When YZr$_4$Ru$_5$ (P4/mmm) is calculated with r2SCAN meta-GGA, the density is 8.95 g/cc, the energy relative to competing phases is -5 meV atom⁻¹, the cohesion energy is 6.50 eV atom⁻¹ and the N(E$_F$) is 0.26 per eV per atom.
We ran r2SCAN meta-GGA on Mg$_5$(PO$_4$)$_3$F (P6$_3$/m) and found that its density is 3.28 g/cc, its energy relative to competing phases is 49 meV atom⁻¹ and its cohesion energy is 5.44 eV atom⁻¹.